* Sr3ScCrO6 (R-3c), face: (0 1 2): DFT-r2SCAN surface energy of the lowest termination of (012) 1.39 J/m², work function of the lowest termination of (012) 3.41 eV